DFT-LDA predicts that CO₂ (C2/c) (pressure: 6 GPa) has an average electron effective mass of 0.81 m_e.
TASK gives Sb₄SSe₃Te₂ (R3m) ((0001) plane strained biaxially by -3%, remaining dimensions unchanged) (remark: doubtful) an average electron effective mass of 0.26 m_e.
GGA-PBEsol gives Cd₂Mg₃Te₅ (I4̄m2) an average electron effective mass of 0.13 m_e.
r²SCAN predicts that Pb₅S₂SeTe₂ (I4mm) ((110) in-plane biaxial strain of +2%) has an average electron effective mass of 0.54 m_e.
r2SCAN+D3(BJ) gives C14H10 (P21) (at 1 GPa) (remark: doubtful) an average electron effective mass of 2.44 m_e.
WC predicts that Li₂HgGeS₂Se₂ (Fmm2) ((001) in-plane biaxial strain of -2%) has an average electron effective mass of 0.17 m_e.
GGA-PBEsol gives InAl₂P₂As (P3m1) (cell parameters taken from GaAl₂P₂As) an average electron effective mass of 0.38 m_e.
rVV10 gives C3S8 (P-1) an average electron effective mass of 1.44 m_e.
GGA-PBEsol gives Zr₃Pt₂NiSi₃ (P3m1) an average electron effective mass of 1.14 m_e.
GGA-PBEsol predicts that PbGe₂SSe₂ (Imm2) has an average electron effective mass of 0.16 m_e.
GGA-PBEsol predicts that CsKNa₂Mg₄Bi₄ (I4mm) (remark: doubtful: the gap is so narrow that the bands may be inverted) has an average electron effective mass of 0.05 m_e.
GLLB-SC gives As₂O₃ (R3m) (under uniaxial strain of -3% in the [11̄00] direction) an average electron effective mass of 0.50 m_e.
r²SCAN predicts that Ba₂Bi₂O₅ (Ima2) has an average electron effective mass of 0.82 m_e.
GGA-PBEsol gives CaHgPH (P6₃mc) an average electron effective mass of 0.31 m_e.
DFT-LDA predicts that Ba₃As₂S₈ (P3̄m1) ((0001) in-plane biaxial strain of +1.5%) has an average electron effective mass of 0.41 m_e.
TM predicts that BiTlF6 (R-3) has an average electron effective mass of 0.68 m_e.
Measurements on unstrained ZnS (phase not stated) find an electron mass of 0.28 m_e (at Γ). HSE gives 6H-ZnS (P6₃mc) (under uniaxial strain of -3% in the [112̄0] direction) an average electron effective mass of 0.20 m_e.
PBEsol+U gives ZnSiO₃ (R3c) an average electron effective mass of 0.32 m_e.
MS0 gives MgCu2I4 (I-42m) an average electron effective mass of 0.25 m_e.
r²SCAN predicts that Ti2Pd2GaSb (Ama2) (at 10 GPa) (remark: doubtful) has an average electron effective mass of 1.06 m_e.
DFT-LDA gives N (P42/mnm) (at 2 GPa) an average electron effective mass of 1.03 m_e.
GGA-PBEsol gives Na₂H₄InO₄Br (P4/nmm) (cell parameters taken from Na₂H₄InO₄Cl) an average electron effective mass of 0.40 m_e.
r²SCAN predicts that K₂NaBi (P6₃/mmc) has an average electron effective mass of 0.09 m_e.
PBEsol+D3(BJ) gives BaLaO6I (P312) an average electron effective mass of 0.62 m_e.
r²SCAN gives Mg2SnSiAs4 (I-42m) an average electron effective mass of 0.08 m_e.
In experiments on WO3 (P21/c) at ambient pressure, the electron mass is 0.9 m_e (298 K, approximate value). HSE predicts that WO₃ (Pbcn) (pressure: 4 GPa) (remark: doubtful: the result may have an error that comes from the set-up or the analysis) has an average electron effective mass of 0.43 m_e.
r²SCAN gives NiGaF₅ (Immm) (remark: doubtful) an average electron effective mass of 5.51 m_e.
DFT-LDA gives CH₇N₇O₄ (Pc) (pressure: 4 GPa) an average electron effective mass of 2.83 m_e.
TASK gives Hg₂Cd₆S₇Se (P3m1) an average electron effective mass of 0.18 m_e.
GLLB-SC predicts that Zr3GeO8 (I-42m) (at 3 GPa) (remark: doubtful) has an average electron effective mass of 1.37 m_e.
r2SCAN+D4+SOC gives hexaiodobenzene (C₆I₆) an average electron effective mass of 0.69 m_e.
r²SCAN predicts that HgPb4SSe4 (R3m) has an average electron effective mass of 0.15 m_e.